Within ωB97X-D3(BJ), the TS of the protolysis Sn(CH₃)₄(g) + PH₃(g) → Sn(CH₃)₃(PH₂)(g) + CH₄(g) (reaction path with 2S+1 = 1) is found to have an absolute frequency of the imaginary mode of 1445 cm-1, a tin–hydrogen interatomic distance for the additional bond joining the reactants of 2.02 angstrom, a Mayer bond order for the additional inter-reactant Sn-H bond of 0.17 and a sum of Hirshfeld charges on the atoms of the first reactant of 0.27 e.
the transition state of the gas-phase reaction Ru(cyclo[CHCHCHCHN])(EtCp) + SiF(OSiH3)3 → Ru(cyclo[CHCHCHCHN])F + Si(OSiH3)3(cyclo[C(CH2CH3)CHCHCHCH]) (singlet path; second reactant: a molecular model of a fluoride; surface modeled: silica) was studied in ωB97X-D3(BJ), where its absolute frequency of the imaginary mode equals 116 cm-1 and its sum of Hirshfeld charges on the atoms of the first reactant equals 0.48 e.
Within ωB97X-D3(BJ), the transition state of the gas-phase protolysis Ti(OH)2F2 + H2O → Ti(OH)3F + HF (singlet path) is found to have an absolute frequency of the imaginary mode of 474 cm-1 and a sum of Hirshfeld charges on the atoms of the first reactant of -0.06 e.
the transition state of the gas-phase protolysis Ni(CH2CHCH2)Cp + CH3SH → Ni(CH2CHCH2)(CH3S) + CpH (reaction path with 2S+1 = 1) was studied in ωB97X-D3(BJ), where its absolute frequency of the imaginary mode equals 841 cm-1 and its sum of Hirshfeld charges on the atoms of the first reactant equals 0.01 e.
Within ωB97X-D3(BJ), the transition state of the gas-phase ligand metathesis of SiF₄ with GeH₄ yielding SiHF₃ and GeH₃F (reaction path with 2S+1 = 1) is found to have an absolute frequency of the imaginary mode of 299 cm-1, a silicon–germanium interatomic distance for the additional bond joining the reactants of 2.90 angstrom, a Mayer bond order for the additional inter-reactant Si-Ge bond of 0.19 and a sum of Hirshfeld charges on the atoms of the first reactant of -0.26 e.